{"formula": "Ag3F8", "sg": "No. 14", "xc": "PBEsol", "DOS near EF (about ±0.4 eV) [states/eV per atom]": 0.369}
{"formula": "HfZrCN", "sg": "I-4m2", "case": "B substituting for C, 1 in 8", "xc": "HSE06", "DOS near EF (about ±0.4 eV) [states/eV per atom]": 0.200}
{"formula": "Mo3Co3Al2", "sg": "No. 155", "case": "aluminum-site zinc, 1 of 8 replaced", "xc": "r2SCAN+SOC", "DOS near EF (about ±0.4 eV) [states/eV per atom]": 0.847}
{"formula": "CaMn6As4", "sg": "P-6m2", "case": "neutral Mn vacancy (11-fold site), 33-atom cell", "xc": "LDA", "remark": "not the ground state", "DOS near EF (about ±0.4 eV) [states/eV per atom]": 0.775, "spin polarization ratio near the Fermi energy [%]": -11.76}
{"formula": "LaPd7", "sg": "No. 225", "case": "neutral lanthanum interstitial, periodic cell with 32 atoms", "xc": "HSE06", "DOS near EF (about ±0.4 eV) [states/eV per atom]": 0.339}
{"formula": "ordered PdSe0.5S1.5", "sg": "No. 4", "case": "selenium-site arsenic, 1 of 4 replaced", "xc": "r2SCAN+rVV10", "DOS near EF (about ±0.4 eV) [states/eV per atom]": 0.220}
{"formula": "Rh2Pt", "sg": "No. 139", "case": "neutral vacancy on the rhodium sublattice, periodic cell with 27 atoms", "xc": "r2SCAN+SOC", "DOS near EF (about ±0.4 eV) [states/eV per atom]": 1.382}
{"formula": "NiRu4", "sg": "No. 139", "xc": "r²SCAN", "DOS near EF (about ±0.4 eV) [states/eV per atom]": 1.121}